Computed values

We ran PBEsol ΔSCF on r2SCAN+rVV10 geometries on a surface Si atom (bonded to F and 2 Si, and to N of the adsorbate; 1.4 Å below the adsorbate-free surface's top heavy atom) beside reacted pyridine (inserted into a surface Si-Si bond) on fluorine-passivated Si(100)-2×1 surface with a single F on every dimer atom (adsorbed at a surface density of 0.85 × 10¹⁴ per cm²) (remark: other products may be lower) and found that its Si 2p3/2 XPS binding energy referred to the vacuum level of the surface before adsorption and calibrated to a single measured peak is 107.08 eV and its silicon 2p3/2 core-electron binding energy shift (ΔCEBE) from the same level in the substrate is 1.45 eV. We ran PBEsol ΔSCF on r2SCAN+rVV10 geometries on a surface Si atom (bonded to 3 O, and to Co of the adsorbate; 1.1 Å below the adsorbate-free surface's top heavy atom) beside reacted CoCp(CO)2 (inserted into a surface Si-O bond) on SiO₂ (amorphous, dried, strained and exposed Si, free OH: 1.4/nm²) (adsorbed at a surface density of 0.69 × 10¹⁴ per cm²) (remark: its lab check passed, but had no case like this; one small patch, and a learned potential made the glass; the surface is metastable, as it has a lower form; other products may be lower) and found that its Si 2p3/2 XPS binding energy referred to the vacuum level of the surface before adsorption and calibrated to a single measured peak is 107.77 eV and its silicon 2p3/2 core-electron binding energy shift (ΔCEBE) from the same level in the substrate is -0.80 eV.